Simulation summary

| Compound | Symmetry | Method | Mean high-frequency relative permittivity | Static refractive index n(0) averaged over directions |
|---|---|---|---|---|
| SrAl2Te4 | P4/nbm | r2SCAN | 6.354 | 2.521 |